SrO-terminated tetragonal SrTiO3(001), hydroxylated and reconstructed, with bridging OH (two Sr each) and lattice OH, and F in place of 5.0 OH per nm², removal of one surface atom as SrF2(g), A = 1.21 nm² per surface cell by RPBE//r2SCAN+rVV10 (remark: not checked against measurements; an upper bound) → ΔE_removal at the most favorable site found, with any ligands drawn from the surface 2.67 eV
InP(110) slab with 6.1 HCl per nm² adsorbed on its originally bare surface, removal of one surface atom as InCl3(g), A = 1.47 nm² per surface cell by r2SCAN+rVV10 (remark: not checked against measurements; a rebuilt layer, which a real surface needn't reach; an upper bound) → ΔE_removal at the most favorable site found, with any ligands drawn from the surface 1.89 eV
H-passivated 4H-SiC(0001), one H per surface Si, after H→Br exchange of 3.1 atoms per nm², removal of one surface atom as SiBr(g), A = 0.98 nm² per surface cell by r2SCAN+rVV10 (remark: not checked against measurements; an upper bound; on the hexagonally stacked one of this polytype's two terraces) → ΔE_removal at the most favorable site found, with any ligands drawn from the surface 9.43 eV
Rh(111) surface carrying 8.0 adsorbed oxygen atoms per nm², with no termination before adsorption, removal of one surface atom as RhO2(g), A = 0.75 nm² per surface cell by RPBE//r2SCAN+rVV10 (remark: not checked against measurements; an upper bound; r2SCAN+rVV10's magnetism here may be an artefact) → ΔE_removal at the most favorable site found, with any ligands drawn from the surface 3.98 eV
half-OH, half-H terminated Ge(100)-(2×1) surface (one of each per dimer, every OH on the same side of the row) with Cl in place of 3.1 OH per nm², removal of one surface atom as GeCl(g), A = 1.28 nm² per surface cell by rev-vdW-DF2//r2SCAN+rVV10 (remark: not checked against measurements; an upper bound) → ΔE_removal at the most favorable site found, with any ligands drawn from the surface 4.34 eV
Ag(100) surface carrying 0.8 adsorbed oxygen atoms per nm², with no termination before adsorption, removal of one surface atom as Ag(g), A = 1.33 nm² per surface cell by rev-vdW-DF2//r2SCAN+rVV10 (remark: not checked against measurements; an upper bound) → ΔE_removal at the most favorable site found, with any ligands drawn from the surface 3.26 eV
fluorinated rutile GeO2(110), with 5.6 terminal F and 5.6 bridging F per nm², after replacing 0.9 O per nm² by 2 F each, removal of one surface atom as GeF4(g), 1.07 nm² cell by RPBE//r2SCAN+rVV10 (remark: not checked against measurements; a rebuilt layer, which a real surface needn't reach; an upper bound; sensitive to the slab's thickness) → ΔE_removal at the most favorable site found, with any ligands drawn from the surface 1.17 eV
diamond(111), with one H on each top C atom, after replacing 13.7 H per nm² by F, removal of one surface atom as CF4(g), A = 0.88 nm² per surface cell by r2SCAN+rVV10 (remark: not checked against measurements; an upper bound) → ΔE_removal at the most favorable site found, with any ligands drawn from the surface 7.68 eV
α-cristobalite SiO2(101), reconstructed and bearing NH2, with 3.7 HF nm⁻² adsorbed, removal of one surface atom as H2O(g), A = 1.63 nm² per surface cell by HSE06//r2SCAN+rVV10 (remark: not checked against measurements; an upper bound; the surface is metastable, as it has a lower form) → ΔE_removal at the most favorable site found, with any ligands drawn from the surface 1.48 eV
initially clean GaN(10-10) with 3.0 nm⁻² of N replaced, each by 3 Br, removal of one surface atom as GaBr3(g), A = 0.99 nm² per surface cell by HSE06//r2SCAN+rVV10 (remark: not checked against measurements; a rebuilt layer, which a real surface needn't reach; an upper bound) → ΔE_removal at the most favorable site found, with any ligands drawn from the surface 1.83 eV
OH-capped Si(111) with 0.9 OH per nm² swapped for Cl (one OH on every top Si before exchange), removal of one surface atom as SiCl(g), A = 1.15 nm² per surface cell by HSE06//r2SCAN+rVV10 (remark: not checked against measurements; an upper bound) → ΔE_removal at the most favorable site found, with any ligands drawn from the surface 6.15 eV
AlN(10-10) passivated by one NH2 on each outermost Al and one H on each outermost N, after replacing 4.3 NH2 per nm² by Br, removal of one surface atom as AlBr3(g), A = 0.93 nm² per surface cell by RPBE//r2SCAN+rVV10 (remark: not checked against measurements; an upper bound) → ΔE_removal at the most favorable site found, with any ligands drawn from the surface 7.70 eV
Ru(10-10) surface carrying 8.7 adsorbed chlorine atoms per nm², with no termination before adsorption, removal of one surface atom as RuCl3(g), A = 0.92 nm² per surface cell by rev-vdW-DF2//r2SCAN+rVV10 (remark: not checked against measurements; an upper bound; its electronic state is in doubt; r2SCAN+rVV10's magnetism here may be an artefact) → ΔE_removal at the most favorable site found, with any ligands drawn from the surface 7.75 eV
initially clean w-ZnO(10-10) with 11.9 × 10¹⁴ adsorbed H atoms/cm², removal of one surface atom as H2O(g), A = 1.34 nm² per surface cell by rev-vdW-DF2//r2SCAN+rVV10 (remark: not checked against measurements; a rebuilt layer, which a real surface needn't reach; an upper bound) → ΔE_removal at the most favorable site found, with any ligands drawn from the surface 1.72 eV
HF/β-Si3N4(0001) (adsorbed amount 2.7 nm⁻², surface groups before adsorption: 6.0 F/nm² and 6.0 NH/nm²), removal of one surface atom as NH3(g), A = 1.50 nm² per surface cell by RPBE//r2SCAN+rVV10 (remark: not checked against measurements; a rebuilt layer, which a real surface needn't reach; an upper bound) → ΔE_removal at the most favorable site found, with any ligands drawn from the surface 0.34 eV
initially clean m-ZrO2(001) with 8.4 HCl/nm² adsorbed (rearranged structure), removal of one surface atom as ZrCl4(g), A = 1.07 nm² per surface cell by RPBE//r2SCAN+rVV10 (remark: not checked against measurements; a rebuilt layer, which a real surface needn't reach; an upper bound) → ΔE_removal at the most favorable site found, with any ligands drawn from the surface -0.59 eV
rearranged F-containing amorphous Al2O3 after replacement of 5.4 O/nm² with 2 F each, removal of one surface atom as AlF3(g), A = 1.11 nm² per surface cell by RPBE//r2SCAN+rVV10 (remark: not checked against measurements; a rebuilt layer, which a real surface needn't reach; an upper bound; one patch of a glass that a learned potential made) → ΔE_removal at the most favorable site found, with any ligands drawn from the surface 2.33 eV
Ir(100) surface carrying 6.8 adsorbed chlorine atoms per nm², with no termination before adsorption, removal of one surface atom as IrCl3(g), A = 1.18 nm² per surface cell by rev-vdW-DF2//r2SCAN+rVV10 (remark: not checked against measurements; an upper bound) → ΔE_removal at the most favorable site found, with any ligands drawn from the surface 7.58 eV